| Crystal | Case | Functional | Remark | Result |
|---|---|---|---|---|
| MoHCp(CO)3 adsorbed on Mo(110) precovered with 11.4 O per nm² | slab area 1.75 × 10⁻¹⁴ cm² per cell | RPBE//rev-vdW-DF2 | the same calculation in rev-vdW-DF2 missed its lab check on clean surfaces; a bond is so stretched that an adsorbate may be little more than its pieces; it may split as it lands; the layer has a lower arrangement that the search missed | adsorption energy (negative if bound) -0.39 eV |
| atomic Cl adsorbed on Si-terminated TaSi2(10-12) precovered with 7.9 Cl per nm² | 1.53 nm² cell | r²SCAN+rVV10//rev-vdW-DF2 | the same calculation in rev-vdW-DF2 missed its lab check on clean surfaces; the surface itself rearranges; the layer rearranges into a lower form than its reference; the layer has a lower arrangement that the search missed; may include a further rebuilding of the surface | adsorption energy (negative if bound) -2.87 eV; change in adsorption energy from the clean surface (positive if weaker) 0.85 eV |
| WF6 on hydroxylated SrO-terminated tetragonal SrTiO3(001) with 3.3 μ2-OH (Sr–OH–Sr) and 3.3 lattice OH per nm² | undissociated, 0.83 molecules/nm² | HSE06-D3//r²SCAN+rVV10 | not checked against measurements; the real surface's reconstruction is left out; the surface is metastable, as it has a lower form; a bond of the surface opens | adsorption energy (negative if bound) -3.45 eV |
| WF6 adsorbed on α-quartz SiO2(10-10) with 7.6 vicinal silanols per nm² | coverage 0.76 per nm², intact | r²SCAN+rVV10 | this method missed its lab check | adsorption energy (negative if bound) -0.38 eV |
| NiCl2/Ni(111) adsorption system | - | rev-vdW-DF2 | this method missed its lab check | adsorption energy (negative if bound) -3.18 eV; formation energy (against Ni(s), HCl(g) and H2(g)) -1.75 eV |
| CH3CH(CH3)OH adsorbed on Ru(0001) with an O precoverage of 9.8 nm⁻² | slab area 1.02 × 10⁻¹⁴ cm² per cell | RPBE//rev-vdW-DF2 | the same calculation in rev-vdW-DF2 missed its lab check on clean surfaces | adsorption energy (negative if bound) -0.24 eV; change in adsorption energy from the clean surface (positive if weaker) -0.22 eV |
| acetylacetone (enol) adsorbed on fluorinated monoclinic ZrO2(001), with 7.5 bridging F per nm² | undissociated, 0.93 molecules/nm² | ωB97M-V//r²SCAN+rVV10 | not checked against measurements | adsorption energy (negative if bound) -1.57 eV |
| Co(CH2CHCH2)(CO)3 on Si-terminated CoSi2(111) with 8.1 H atoms per nm² preadsorbed | slab area 1.49 × 10⁻¹⁴ cm² per cell | r²SCAN+rVV10//rev-vdW-DF2 | the same calculation in rev-vdW-DF2 missed its lab check on clean surfaces; the layer has a lower arrangement that the search missed | adsorption energy (negative if bound) -1.20 eV |